monoclinic RhTiTe₄ in C2/m, monoclinic / r2SCAN+rVV10 / dip position in the reflection spectrum 520 nm / reflectivity at the dip wavelength 42 %
Sr3GaAs3 in Cmce / r2SCAN+rVV10 / formation enthalpy -1.23 eV/atom